Computed values

Task: estimate the r2SCAN+rVV10 result for a neutral N atom on As's site in clean (110) face of GaAs (cell cross-section 1.35 nm² parallel to the surface) (remark: this method missed its lab check).
Answer: segregation energy from the sixth atomic layer to the top atomic layer, negative if favourable -0.29 eV, E(layer 2) − E(layer 6) -0.34 eV, segregation energy from the 6th to the 3rd atomic layer, negative if favorable 0.08 eV and fourth-layer segregation energy, referenced to the sixth layer, negative if favourable -0.04 eV